First-principles data

AlI adsorbed on the mixed aluminum/cobalt-terminated (110) face of CoAl already covered with 5.5 phosphorus atoms per square nanometer, A = 0.91 nm² by rev-vdW-DF2 (remark: the program warned about an electronic state) -> shortest bond from adsorbate Al to surface Co 2.45 Å, shortest bond from adsorbate Al to surface Al 2.57 Å, shortest bond from adsorbate Al to surface P 2.91 Å, Al-I bond length within the adsorbate 2.48 Å